Within HISS, a regular Si atom (as a self-trapping site) near the interface of SiO2 on the polar faces of 4H-SiC (model 3) (1.9 Å into the amorphous SiO2 from interface 2, the C face, (000-1), of 4H-SiC against SiO2, at a site bonded to 4 O, Fermi level at the VBM of 4H-SiC) (remark: one site in one model; not checked against measurements) is found to have a formation energy from the neutral site as built (charge 0) of 0.00 eV. the reaction Rh(MeCp)(chd)* → Rh(cyclo[C(CH2)CHCHCHCH])(chd)* + H* on Rh(111) precovered with 7.6 CO per nm² (1.57 nm² cell, chd: 1,3-cyclohexadiene) was studied in harmonic transition-state theory on rev-vdW-DF2 (remark: this method missed its lab check on clean surfaces' barriers; any barrier to entering the layer is left out; may be too fast, as any rise to the separated fragments isn't counted), where its log10 of the reaction probability per collision from the gas (300 °C, if the layer doesn't block it) equals 0.0.